| compound | space group | case | method | remark | highest zone-center phonon frequency [cm⁻¹] |
|---|---|---|---|---|---|
| HfZrTi2Ni4Ge4 | Pm | - | HSE06 hybrid DFT | without LO-TO splitting | 298 |
| NbSe | P6_3/mmc | with the lattice vectors of NbS | r2SCAN meta-GGA | without LO-TO splitting | 298 |
| NiPt5Fe2 | I4/mmm | - | MACE-MPA-0 (machine-learned potential) | without LO-TO splitting | 224 |
| NiPtPd8Bi2 | C2/m | at 1.5 GPa | DFT (PBEsol) | without LO-TO splitting | 207 |
| Ga6N3PAs2 | P31m | - | HSE06 hybrid DFT | without LO-TO splitting | 588 |
| Zr6CSb | R-3 | - | DFT (PBEsol) | without LO-TO splitting | 609 |
| Ta2V3 | Fmmm | pressurized to 4 GPa | r2SCAN meta-GGA | without LO-TO splitting | 259 |
| GeSi6C7 | I-4m2 | - | PET-OMAD-S (machine-learned potential) | without LO-TO splitting | 900 |